Simulation summary

Within LDA, monoclinic C9H14Cl6N2O4 [P2_1] (remark: doubtful) is found to have a hole eff. mass (directional harmonic avg.) of 7.346 m0. Within PET-OMat-S (machine-learned potential), rhombohedral FeIrMoSn [R3m] is found to have a cell volume per atom of 15.7 Å^3/atom. tetragonal CdNRhSr2 [P4/mmm] was studied in WC, where its elastic constant C33 equals 278.2 GPa, its elastic constant C44 equals 35.17 GPa, its Poisson's ratio (Hill) equals 0.285, its longitudinal sound velocity vl (polycrystalline) equals 4.538 km/s, its isotropic aggregate VS equals 2.490 km/s and its elastic-constant Debye temperature TD equals 295.7 K. Within HSE, monoclinic Pb8S5SeTe2 [P2/m] (+1.5% strain applied along the [001] axis) is found to have a cell volume per atom of 29.0 Å^3/atom.